Calculated properties

Ga3AlN2P2 (Cmm2) by DFT-r2SCAN => lattice parameter a 7.017 angstrom, b-axis lattice constant 7.056 angstrom, unit-cell edge length c 4.940 angstrom, crystallographic density Dx 4.428 g/cm^3, mean NN distance 2.073 angstrom, P–neighbour distance averaged over the 4 closest atoms 2.286 angstrom
Sn3Ge5 (P-4m2) by DFT-r2SCAN => lattice parameter a 4.253 angstrom, unit-cell edge length c 12.06 angstrom, crystallographic density Dx 5.473 g/cm^3, mean NN distance 2.593 angstrom, shortest center-to-vertex distance in the Ge coordination polyhedron 2.524 angstrom, first-shell Ge bond distance (max.) 2.639 angstrom
Ge3Si6C (#160) by DFT-r2SCAN => lattice parameter a 3.762 angstrom, unit-cell edge length c 46.24 angstrom, crystallographic density Dx 3.503 g/cm^3, mean NN distance 2.241 angstrom
Cu10SnGe (#12), at 6 GPa by DFT-r2SCAN => lattice parameter a 7.529 angstrom, b-axis lattice constant 7.526 angstrom, unit-cell edge length c 5.470 angstrom, crystallographic density Dx 9.424 g/cm^3, mean NN distance 2.499 angstrom, shortest center-to-vertex distance in the Sn coordination polyhedron 2.590 angstrom